When Ba2CuPd (space group R3m, #160) is calculated with DFT (r2SCAN), the computed energy gap is 0.00 eV.